Formula  System  Functional  Remark  Result
cubic ZnTe  Ar interstitial  r2SCAN+rVV10  -  distance from the Ar atom to its nearest neighbour, Zn (charge 0) 2.75 Å
(Li, Hf)-codoped w-AlN with Li on 2.08% and Hf on 4.17% of cation sites  σ = 0, Al45Hf2LiN48 SQS (one configuration), lowest path found for P reversal of 48 f.u., no constraint on the path  DFT (LDA)  not checked against measurements  switching barrier 82.5 meV per formula unit